Calculated properties

amorphous phase of In-Ga-Zn-O with 10:1:1 cation stoichiometry, O atom (neighbours Ga at 1.93 Å (which has 4 O), In at 2.10 Å (4 O), In at 2.26 Å (5 O), In at 2.29 Å (4 O); 5.27 Å from the defect) at an O vacancy holding one H (charge 0; as H on metal; the missing O was bonded to 2 In and 1 Ga; nearest metals Ga at 2.1 Å, In at 2.4 Å, In at 2.8 Å, In at 3.2 Å and In at 3.5 Å) / r²SCAN (remark: not checked against measurements; a learned potential made the glass; it may ionize in a larger cell; this form is never the stable one in HSE06) / ¹⁷O Fermi contact term -97.0 MHz / principal ¹⁷O hyperfine coupling constant of smallest magnitude -87.0 MHz / ¹⁷O hyperfine coupling Ayy (intermediate-magnitude principal value) -88.0 MHz / ¹⁷O hyperfine coupling Azz (largest-magnitude principal value) -117 MHz
amorphous ternary oxide containing indium and zinc in a mole ratio of 2 to 1, O atom (neighbours In at 2.07 Å (which has 3 O), Zn at 2.20 Å (4 O), In at 2.21 Å (6 O), In at 2.21 Å (6 O); 3.89 Å from the defect) at an O vacancy holding one H (charge 0; as H on metal; the missing O was bonded to 3 In; nearest metals In at 2.1 Å, In at 2.2 Å, In at 2.8 Å, In at 2.9 Å and In at 3.5 Å) / LAK on r2SCAN geometries (remark: not checked against measurements; a learned potential made the glass; the structure isn't a minimum in HSE06; this form is never the stable one in HSE06) / ¹⁷O Fermi contact term -47.8 MHz / principal ¹⁷O hyperfine coupling constant of smallest magnitude -33.0 MHz / ¹⁷O hyperfine coupling Ayy (intermediate-magnitude principal value) -33.5 MHz / ¹⁷O hyperfine coupling Azz (largest-magnitude principal value) -76.7 MHz